Computed values

formula	space group	system	experimental value	functional	result
Ru2PtNi2Al5	P4/mmm	(110) surface, 8.5 Å film	-	r²SCAN+rVV10	D(E) averaged from about 0.2 eV below to about 0.2 eV above EF 0.436 states/eV per atom
3R-Nb2CS2	-	two-dimensional crystal, 1 layer	bulk Nb2CS2 (MXene): band gap = 0 eV (a metal, no gap)	PBE+D3(BJ)	theoretical energy gap 0.00 eV
ordered In0.5Ga0.5N	-	(11-20) surface slab, about 8 Å thick (on the ordered crystal's own axes), with As for the outermost In	-	PBEsol	ionization potential (IP) 5.10 eV
Au2Cs2Br3Cl3(110) surface	Fmm2	4.0 Å film	-	PET-OMAD-S (machine-learned potential)	surface energy per unit area 0.08 J m-2